Simulation summary

Crystal	Space group	Theory	Result
Ir3ZnGa2	P4/mmm	DFT (r2SCAN)	shear modulus 104 GPa; Young's modulus 273 GPa; Poisson ratio 0.31; density 15.8 g/cm³; hydrostatic bulk modulus 244 GPa; universal anisotropy index 0.02
Ba2AuSb2	C2/m	r2SCAN+rVV10	reflectance (450 nm) 42 %; reflectance (550 nm) 41 %; reflectance (633 nm) 44 %; reflectance (650 nm) 44 %
MgZrPt	Pnma	DFT (r2SCAN)	reflectance (450 nm) 45 %; reflectance (550 nm) 44 %; reflectance (633 nm) 47 %; reflectance (650 nm) 48 %
Mg5Pd6Pt	Immm	DFT (r2SCAN)	mean Bader charge (Mg) 1.59 e; mean Bader charge (Pd) -1.17 e; mean Bader charge (Pt) -0.94 e
Au2ZrSn	P4/mmm	DFT (r2SCAN)	plasma frequency 5.12 eV; rms Fermi velocity 6.03 ×10⁵ m/s; resistivity times mean free path 12.1 ×10⁻¹⁶ Ω m²; lowest plasma frequency 4.66 eV; highest plasma frequency 5.95 eV; resistivity times mean free path along best axis 8.90 ×10⁻¹⁶ Ω m²
Pd4Au3Al2	C2/m	DFT (r2SCAN)	interband ε2 (0.5 eV) 66; interband ε2 (0.75 eV) 38; interband ε2 (1 eV) 24; interband ε2 (1.25 eV) 17; interband ε2 (1.5 eV) 18; interband ε2 (2 eV) 13
La2InSe	Cmcm	r2SCAN+rVV10	interband ε2 (0.5 eV) 42; interband ε2 (0.75 eV) 32; interband ε2 (1 eV) 25; interband ε2 (1.25 eV) 17; interband ε2 (1.5 eV) 11; interband ε2 (2 eV) 10
InTe-I	-	r2SCAN+rVV10	interband ε2 (0.5 eV) 0.03; interband ε2 (0.75 eV) 0.08; interband ε2 (1 eV) 0.53; interband ε2 (1.25 eV) 1.9; interband ε2 (1.5 eV) 3.9; interband ε2 (2 eV) 5.8
Sb2Se	C2/m	r2SCAN+rVV10	plasma frequency 5.68 eV; rms Fermi velocity 10.4 ×10⁵ m/s; resistivity times mean free path 17.0 ×10⁻¹⁶ Ω m²; lowest plasma frequency 3.73 eV; highest plasma frequency 6.83 eV; resistivity times mean free path along best axis 12.8 ×10⁻¹⁶ Ω m²
Sc4Pt5	P63/mcm	DFT (r2SCAN)	mean Bader basin volume (Sc) 9.9 Å³; mean Bader basin volume (Pt) 23.6 Å³
Rb2LiNp2S6	C2/m	r2SCAN+rVV10	mean Bader charge (Rb) 0.82 e; mean Bader charge (Li) 0.91 e; mean Bader charge (Np) 2.04 e; mean Bader charge (S) -1.11 e
Sr2NiSbO6	C2/m	r2SCAN+U	volume 12.2 Å³ per atom
P2-NaCoO2	P63/mmc	r2SCAN+U	gap slope with pressure 9.1 meV/GPa; calculated gap slope with log volume -1.41 eV; calculated least direct gap slope with log volume -1.12 eV; hydrostatic bulk modulus 156 GPa
Ti2Cu2In	P4/mbm	DFT (r2SCAN)	nearest neighbours (Cu–Cu) 2.47 Å; nearest neighbours (Ti–Cu) 2.60 Å; nearest neighbours (Cu–In) 2.77 Å
NbNi2Rh	Pmmn	DFT (r2SCAN)	plasma frequency 2.76 eV; rms Fermi velocity 3.23 ×10⁵ m/s; resistivity times mean free path 24.3 ×10⁻¹⁶ Ω m²; lowest plasma frequency 2.57 eV; highest plasma frequency 2.87 eV; resistivity times mean free path along best axis 21.5 ×10⁻¹⁶ Ω m²
TlCuPS3	P21/c	r2SCAN shifted to the HSE06 gap with spin–orbit coupling	calculated onset above band gap 0.26 eV; onset of direct absorption at 10 per μm 3.36 eV; direct absorption at 589 nm 0.00 per μm; efficiency of an ideal solar cell 0.5 μm thick by direct absorption 5.2 %